{"formula": "Na2TaNbO6", "sg": "P4/mmm", "xc": "HSE06@PBE", "computed band gap [eV]": 3.6}
{"formula": "Ba3SrTa2O9", "sg": "P-3m1", "case": "(11-20) biaxial strain, ε = +1%", "xc": "AM05", "electron effective mass [m_e]": 0.71}
{"formula": "Ni2GeSi", "sg": "P21", "case": "-2.4% biaxial strain in the (001) plane", "xc": "LDA", "density of states within about 0.2 eV of the Fermi level [states/eV per atom]": 0.375}
{"formula": "YInN2", "sg": "R-3m", "case": "at 3 GPa", "xc": "GW (G0W0@PBE)", "computed band gap [eV]": 2.5}
{"formula": "SnSi5", "sg": "P3m1", "case": "in the GeSi5 lattice", "xc": "PET-MAD-S 1.6 (machine-learned potential)", "elastic constant C44 [GPa]": 38.79, "Poisson's ratio (Hill average)": 0.319, "longitudinal speed of sound in a polycrystal [km/s]": 6.950, "transverse speed of sound in a polycrystal [km/s]": 3.580, "elastic Debye temperature [K]": 435.7}
{"formula": "AlBNP", "sg": "P-6m2", "xc": "PBEsol+D3(BJ)", "volume [Å³/atom]": 14}
{"formula": "LaAgOSe", "sg": "P3m1", "xc": "r2SCAN+D3(BJ)-ATM", "formation energy [eV/atom]": -1.8}
{"formula": "trigonal Te", "sg": "P3_121", "xc": "GW (G0W0@PBE)", "computed smallest direct gap [eV]": 0.488, "lab value": "band gap 0.33 eV (hexagonal)"}
{"formula": "EuPdIn4", "sg": "Cmcm", "xc": "PBE+U", "volume [Å³/atom]": 25}
{"formula": "Hf3ZrO8", "sg": "I-42m", "xc": "PBEsol", "formation energy [eV/atom]": -3.6}
{"formula": "MgAlCH", "sg": "P4/mmm", "case": "+0.75% uniaxial deformation along [110]", "xc": "r2SCAN", "volume [Å³/atom]": 10}
{"formula": "LiScTe2", "sg": "R3m", "xc": "SevenNet-0 (machine-learned potential)", "formation energy [eV/atom]": -1.0}